La<sub>3</sub>ScSn<sub>2</sub> [Immm] | DFT-r2SCAN | calculated band gap including spin-orbit coupling 0.00 eV
CaYPt<sub>10</sub> [Pmmm] | DFT-r2SCAN | calculated band gap including spin-orbit coupling 0.00 eV
Ca<sub>2</sub>YbTe<sub>3</sub> [P-3m1] | r2SCAN+rVV10 | calculated band gap including spin-orbit coupling 0.00 eV
Na<sub>4</sub>BiIn<sub>3</sub>O<sub>8</sub> [R-3m] | DFT-HSE06 | calculated band gap including spin-orbit coupling 2.44 eV
Ca<sub>2</sub>CoRh<sub>2</sub>Ir<sub>2</sub>B<sub>4</sub> [Fmmm] | DFT-r2SCAN | calculated band gap including spin-orbit coupling 0.00 eV
HfRuPtZn [F-43m] | DFT-r2SCAN | calculated band gap including spin-orbit coupling 0.00 eV
RbKPaO4 [I4mm] | DFT-r2SCAN | calculated band gap including spin-orbit coupling 0.00 eV
CoFeTa<sub>4</sub>O<sub>12</sub> [Cmmm] | DFT-HSE06 | calculated band gap including spin-orbit coupling 2.57 eV
YTa6C3S6 [C2/m] | DFT-r2SCAN | calculated band gap including spin-orbit coupling 0.00 eV
TiAuGa<sub>2</sub> [Cmcm] | DFT-r2SCAN | calculated band gap including spin-orbit coupling 0.00 eV
Ta<sub>2</sub>Se<sub>3</sub> [C2/m] | r2SCAN+rVV10 | calculated band gap including spin-orbit coupling 0.00 eV
NiFeTa4O12 [Cmmm] | r2SCAN+U | calculated band gap including spin-orbit coupling 2.01 eV